crystal & symmetry & case & method & remark & result \\
\hline
zinc blende SiGe & - & Ni dopant on a Si site, alloy with ordered site occupancy, spin-only moment 1 μ_B at charge state +1, 2 μ_B at charge state 0 & r2SCAN & the same atoms are lower as another defect; the spin is unsure; such energies were too low in their lab check & vertical transition energy for radiative electron capture, initial charge state +1 0.69 eV; Franck-Condon photoionization energy for electron release from charge 0 0.75 eV; vertical photoionisation energy for hole release from charge state +1 0.08 eV \\
wurtzite gallium mononitride & No. 186 & complex of a Ge dopant on a Ga site and a H interstitial defect, total magnetic moment 1 μB for q = +1 and 0 μB for q = 0, metastable configuration at q = +1 & HISS & one charge is never the lowest (negative U); the pair isn't bound at some charges; such values missed their lab check & vertical transition energy for radiative electron capture, initial charge state +1 0.97 eV; Franck-Condon photoionization energy for electron release from charge 0 3.56 eV; vertical luminescence energy for valence-band hole capture, initial defect charge 0 0.50 eV; vertical photoionisation energy for hole release from charge state +1 3.09 eV \\
4H-SiC & P63mc & interstitial H next to interstitial N, net spin 1 μB at charge +1 and 0 μB at charge 0 & HSE06 & such energies were too low in their lab check & vertical transition energy for radiative electron capture, initial charge state +1 2.01 eV; Franck-Condon photoionization energy for electron release from charge 0 3.01 eV; vertical luminescence energy for valence-band hole capture, initial defect charge 0 0.14 eV; vertical photoionisation energy for hole release from charge state +1 1.13 eV \\
monoclinic hafnium(IV) oxide & - & Ru dopant on a Hf site, spin magnetic moments of 2 and 3 μB in charge states +2 and +1, respectively & HSE06 & a lower electronic state was found; such energies were too low in their lab check & vertical transition energy for radiative electron capture, initial charge state +2 3.77 eV \\
beta-trisilicon tetranitride & - & B dopant on a Si site, spin magnetic moments of 1 and 0 μB in charge states 0 and -1, respectively & DD-r2SCAN & such values missed their lab check & vertical transition energy for radiative electron capture, initial charge state 0 4.42 eV; Franck-Condon photoionization energy for electron release from charge -1 6.44 eV; vertical luminescence energy for valence-band hole capture, initial defect charge -1 0.51 eV; vertical photoionisation energy for hole release from charge state 0 2.53 eV \\
beta-Ga2O3 & C2/m & C on O's site, on the O site with 3 Ga neighbours at a mean 1.91 Å, net spin 0 μB at charge +4 and 1 μB at charge +3, in a metastable form at charge +4 & HISS & it has rearranged away from the named sites; one charge is never the lowest (negative U); an unsure charge correction; such values missed their lab check & vertical transition energy for radiative electron capture, initial charge state +4 0.87 eV; Franck-Condon photoionization energy for electron release from charge +3 4.21 eV \\
alpha-quartz silicon(IV) oxide & No. 154 & Si self-interstitial, total magnetic moment 0 μB for q = +2 and 1 μB for q = +1, metastable configuration at q = +2 & HISS & such values missed their lab check & vertical transition energy for radiative electron capture, initial charge state +2 1.89 eV; Franck-Condon photoionization energy for electron release from charge +1 7.14 eV; vertical luminescence energy for valence-band hole capture, initial defect charge +1 1.83 eV; vertical photoionisation energy for hole release from charge state +2 7.09 eV \\
diamond cubic elemental silicon & No. 227 & Te–vacancy pair, spin magnetic moments of 1 and 2 μB in charge states +1 and 0, respectively & r2SCAN & the spin is unsure; such energies were too low in their lab check & vertical transition energy for radiative electron capture, initial charge state +1 0.31 eV; Franck-Condon photoionization energy for electron release from charge 0 0.64 eV; vertical luminescence energy for valence-band hole capture, initial defect charge 0 0.14 eV; vertical photoionisation energy for hole release from charge state +1 0.46 eV \\